r2SCAN+rVV10 predicts that the reaction O-H* + Hf(MeCp)2Me2 → O-Hf(MeCp)Me2* + MeCpH (Hf(MeCp)2Me2 = dimethylbis(methylcyclopentadienyl)hafnium) at a full inhibitor layer of acetylacetone (enol) (bound by Hacac + OH* → C5H7O2* + H2O; 3.3 per nm²) on amorphous HfO₂ with 6.7 OH/nm² (surface cell area 1.19 nm²) (remark: not checked against measurements; from a constrained structure, not a true saddle; one patch of a glass that a learned potential made) has a transition-state energy (relative to the separated reactants) of 4.12 eV, an activation barrier (from the adsorbed state) of 4.82 eV and a shift of the transition-state energy by the inhibitor (inhibited less uninhibited surface, each at its best site) of 4.17 eV.

r2SCAN+rVV10 predicts that the reaction [C4H9S]* + Ru(EtCp)2 → EtCp* + [C4H9S]Ru(EtCp) (Ru(EtCp)2 = bis(ethylcyclopentadienyl)ruthenium) at a full inhibitor layer of butanethiol (bound by BuSH → C4H9S* + ½ H2; 6.1 per nm²), less one molecule per cell, on bare W(110) (1.48 nm² cell) (remark: not checked against measurements; from a constrained structure, not a true saddle; the reference layer relaxed to a lower form) has a transition-state energy (relative to the separated reactants) of 5.41 eV and an activation barrier (from the adsorbed state) of 6.00 eV.

r2SCAN+rVV10 gives the reaction Ru(EtCp)2 → C14H17Ru* + H* (by C-H scission, on the surface's metal atoms; Ru(EtCp)2 = bis(ethylcyclopentadienyl)ruthenium) at a full inhibitor layer of butanethiol (bound by BuSH → C4H9S* + ½ H2; 5.7 per nm²), less one molecule per cell, on Ru(0001) surface covered by a quarter monolayer of oxygen on hcp sites in a (2×2) pattern (surface cell area 1.76 nm²) (remark: not checked against measurements; an unconfirmed saddle; the reference layer relaxed to a lower form) a transition-state energy (relative to the separated reactants) of 1.04 eV, an activation barrier (from the adsorbed state) of 1.64 eV and a shift of the transition-state energy by the inhibitor (inhibited less uninhibited surface, each at its best site) of 2.14 eV.

RPBE//r2SCAN+rVV10 predicts that the reaction Mn(iPr-amd)2 → Mn(iPr-amd)* + iPr-amd* (Mn(iPr-amd)2 = bis(N,N'-diisopropylacetamidinato)manganese) on clean Cu(111) (surface cell area 1.48 nm²) (remark: r2SCAN+rVV10 missed its lab check on barriers; from a constrained structure, not a true saddle) has a transition-state energy (relative to the separated reactants) of 1.72 eV.

optB88-vdW//r2SCAN+rVV10 gives the reaction MoCl5 → MoCl4* + Cl* at a full inhibitor layer of butanethiol (bound by BuSH + OH* → C4H9S* + H2O; 5.8 per nm²) on hydroxyl-covered hexagonal La₂O₃(0001) (OH coverage 10.0 nm⁻²) (surface cell area 1.20 nm²) (remark: not checked against measurements; a structure isn't fully relaxed; a surface atom is drawn up, over an unknown barrier; from a constrained structure, not a true saddle; the slab has a lower form; the surface has many forms, and lower ones may exist) a transition-state energy (relative to the separated reactants) of 3.17 eV, an activation barrier (from the adsorbed state) of 3.82 eV and a shift of the transition-state energy by the inhibitor (inhibited less uninhibited surface, each at its best site) of 7.06 eV.

ωB97M-V//r2SCAN+rVV10 predicts that the reaction O-H* + Ru(EtCp)2 → O-Ru(EtCp)* + EtCpH (Ru(EtCp)2 = bis(ethylcyclopentadienyl)ruthenium) at a full inhibitor layer of (dimethylamino)dimethyl(octyl)silane (bound by SiMe2(nOct)(NMe2) + H* → SiC10H23* + C2H7N; 2.8 per nm²) on amorphous SiO2 with 4.1 OH per nm² (1.45 nm² cell) (remark: not checked against measurements; from a constrained structure, not a true saddle; one patch of a glass that a learned potential made; the slab has a lower form) has a transition-state energy (relative to the separated reactants) of 6.50 eV and an activation barrier (from the adsorbed state) of 7.76 eV.

optB88-vdW//r2SCAN+rVV10 gives the reaction Ta(NtBu)(NMe2)3 → C10H26N4Ta* + H* (by C-H scission; Ta(NtBu)(NMe2)3 = (tert-butylimido)tris(dimethylamido)tantalum) at a full inhibitor layer of butanethiol (bound by BuSH → C4H9S* + ½ H2; 5.9 per nm²) on clean Mo(110) (surface cell area 1.54 nm²) (remark: not checked against measurements; from a constrained structure, not a true saddle; the inhibitors move aside, over an unknown barrier) a transition-state energy (relative to the separated reactants) of 5.98 eV, an activation barrier (from the adsorbed state) of 6.83 eV and a shift of the transition-state energy by the inhibitor (inhibited less uninhibited surface, each at its best site) of 8.83 eV.

optB88-vdW//r2SCAN+rVV10 gives the reaction Ru(EtCp)* + H2 → RuH* + EtCpH on amorphous WO3 with 4.1 OH per nm² (a model of tungsten's native oxide), carrying the product of O-H* + Ru(EtCp)(NC4H4) → O-Ru(EtCp)* + pyrrole (surface cell area 1.46 nm²) (remark: not checked against measurements; a lower path may exist; one patch of a glass that a learned potential made; the reference surface relaxed to a lower form) a transition-state energy (relative to the separated reactants) of 0.95 eV.

HSE06-D3(BJ)//r2SCAN+rVV10 predicts that the reaction O-H* + SiHCl3 → O-SiHCl2* + HCl on amorphous Al₂O₃ with 7.2 OH/nm² (surface cell area 1.11 nm²) (remark: r2SCAN+rVV10 missed its lab check on barriers; a lower path may exist; an adduct forms first, over the path's highest saddle; one patch of a glass that a learned potential made; other bonds change too; the slab has a lower form) has a transition-state energy (relative to the separated reactants, after an earlier step) of -1.03 eV.

r2SCAN+rVV10 predicts that the reaction MoCl5 → MoCl3* + Cl* + Cl* (in which further bonds part too) on ZnO(0001) (wurtzite, hydroxylated, bridging OH 5.6/nm²) (surface cell area 1.08 nm²) (remark: this method missed its lab check on barriers; a lower path may exist; other bonds change too; the polar slab has an unscreened field) has a transition-state energy (relative to the separated reactants) of -4.28 eV.

r2SCAN+rVV10 gives the reaction [C7H8N]* + Ru(EtCp)2 → EtCp* + [C7H8N]Ru(EtCp) (Ru(EtCp)2 = bis(ethylcyclopentadienyl)ruthenium) at a full inhibitor layer of p-toluidine (bound by toluidine → C7H8N* + ½ H2; 5.6 per nm²), less one molecule per cell, on bare TiN(100) (1.78 nm² cell) (remark: not checked against measurements; a surface atom is drawn up, over an unknown barrier; an inhibitor lifts off the surface, over an unknown barrier; from a constrained structure, not a true saddle; its electronic state is in doubt) a transition-state energy (relative to the separated reactants) of 6.50 eV and an activation barrier (from the adsorbed state) of 7.23 eV.

RPBE//r2SCAN+rVV10 predicts that the reaction AlMe3 → C3H8Al* + H* (by C-H scission; AlMe3 = trimethylaluminium) on model Ru native oxide: disordered RuO₂ overlayer on Ru(0001), 3.8 OH per nm² (surface cell area 1.57 nm²) (remark: r2SCAN+rVV10 missed its lab check on barriers; a structure isn't fully relaxed; its electronic state is in doubt; one patch of a glass that a learned potential made; other bonds change too; the reference surface relaxed to a lower form) has a transition-state energy (relative to the separated reactants) of 0.66 eV and a largest barrier from a minimum on the path itself of 1.69 eV.

optB88-vdW//r2SCAN+rVV10 predicts that the reaction [C4H9S]* + MoCl5 → Cl* + [C4H9S]MoCl4 at a full inhibitor layer of butanethiol (bound by BuSH + NH2* → C4H9S* + NH3; 3.4 per nm²), less one molecule per cell, on Si(100)-(2×1) surface with one NH₂ and one H per dimer and all NH₂ groups aligned on one side of the row (surface cell area 1.18 nm²) (remark: not checked against measurements; an unconfirmed saddle) has a transition-state energy (relative to the separated reactants) of -0.41 eV and an activation barrier (from the adsorbed state) of 0.98 eV.

r2SCAN+rVV10 predicts that the reaction O-H* + MoO2Cl2 → O-MoO2Cl* + HCl at a full inhibitor layer of pyridine (bound by pyridine → C5H4N* + H*; 2.0 per nm²), less one molecule per cell, on a-MoO₃ surface (4.1 OH nm⁻²) representing the native oxide of molybdenum (surface cell area 1.46 nm²) (remark: not checked against measurements; a lower path may exist; from a constrained structure, not a true saddle; one patch of a glass that a learned potential made; the constraint may raise the top) has a transition-state energy (relative to the separated reactants) of -0.05 eV and a shift of the transition-state energy by the inhibitor (inhibited less uninhibited surface, each at its best site) of -0.07 eV.

rev-vdW-DF2//r2SCAN+rVV10 gives the reaction [C6H5N]H* + Ru(EtCp)2 → [C6H5N]Ru(EtCp)* + EtCpH (Ru(EtCp)2 = bis(ethylcyclopentadienyl)ruthenium) at a full inhibitor layer of aniline (bound by aniline → C6H6N* + H*; 2.7 per nm²) on bare NiSi(010), in the setting Pnma, whose b is the shortest axis (1.13 nm² cell) (remark: not checked against measurements; from a constrained structure, not a true saddle; other bonds change too; the slab has a lower form) a transition-state energy (relative to the separated reactants) of 2.81 eV and an activation barrier (from the adsorbed state) of 3.71 eV.